DFT results

We ran r²SCAN+rVV10 on Fd-3m Si(100) on R-3 BaSnF6(01-12), fit 3 and found that its work of separation W_sep is 0.816 J m-2, its closest atomic contact across the interface is 1.64 Å and its interface dipole barrier is 0.247 eV. We ran r²SCAN+rVV10 on SrTiO3(100) (Pm-3m) with a Nd2O2Te(102) (I4/mmm) overlayer and found that its work of separation W_sep is 1.77 J m-2, its closest atomic contact across the interface is 1.87 Å and its interface dipole barrier is -0.804 eV. We ran r²SCAN+rVV10 on OsP2(101) (Pnnm) with a TaRu(111) (P4/mmm) overlayer (remark: this method failed a lab check: work of separation) and found that its work of separation W_sep is 4.14 J m-2. We ran r²SCAN+rVV10 on Cr5B3(101) (I4/mcm) with a Pd3B(001) (Pnma) overlayer and found that its work of separation W_sep is 4.12 J m-2, its closest atomic contact across the interface is 1.69 Å and its contact potential difference (CPD) is 0.0875 eV. We ran r²SCAN+rVV10 on I4/mcm Ta5Si3(101) on Fm-3m Rb2Se(111) (remark: this method failed a lab check: work of separation) and found that its work of separation W_sep is 0.956 J m-2. We ran r²SCAN+rVV10 on SrHfO3(010) (Pnma) with a MgO(100) (Fm-3m) overlayer and found that its work of separation W_sep is 2.01 J m-2, its closest atomic contact across the interface is 2.11 Å and its interface dipole barrier is -0.440 eV. We ran r²SCAN+rVV10 on MgTi2O5(110) (Cmcm) with a TlAlF4(001) (P4/mmm) overlayer and found that its work of separation W_sep is 0.353 J m-2, its closest atomic contact across the interface is 2.45 Å and its interface dipole barrier is -0.490 eV. We ran r²SCAN+rVV10 on CaWO4(101) (I4_1/a) with a Pt(111) (Fm-3m) overlayer (remark: this method failed a lab check: work of separation) and found that its work of separation W_sep is 0.798 J m-2.